{"formula": "rhombohedral FeAlH6", "sg": "R-3", "xc": "PET-OMat-S (machine-learned potential)", "remark": "without LO-TO splitting", "highest optical phonon frequency at Γ [cm^-1]": 1921}
{"formula": "orthorhombic nickel germanide", "case": "+1.6% biaxial strain in the (010) plane, other dimensions held", "xc": "MACE-MPA-0 (machine-learned potential)", "remark": "without LO-TO splitting", "highest optical phonon frequency at Γ [cm^-1]": 238}
{"formula": "La2HfN", "sg": "Immm", "xc": "GGA-PBEsol", "remark": "without LO-TO splitting", "highest optical phonon frequency at Γ [cm^-1]": 483}
{"formula": "CuAgZnSiSTe3", "sg": "P1", "case": "-1.6% biaxial strain in the (001) plane", "xc": "HSE", "remark": "without LO-TO splitting", "highest optical phonon frequency at Γ [cm^-1]": 451}
{"formula": "rhombohedral BaSrPdGa", "sg": "R3m", "case": "at 4 GPa", "xc": "PET-OMAD-S (machine-learned potential)", "remark": "without LO-TO splitting", "highest optical phonon frequency at Γ [cm^-1]": 207}
{"formula": "tetragonal MgZr2Al", "sg": "P4/mmm", "xc": "SevenNet-l3i5 (machine-learned potential)", "remark": "without LO-TO splitting", "highest optical phonon frequency at Γ [cm^-1]": 294}
{"formula": "Ca2Pd3", "sg": "Immm", "xc": "GGA-PBEsol", "remark": "without LO-TO splitting", "highest optical phonon frequency at Γ [cm^-1]": 232}
{"formula": "Tl2S", "sg": "P-3m1", "xc": "r²SCAN", "remark": "without LO-TO splitting", "highest optical phonon frequency at Γ [cm^-1]": 184}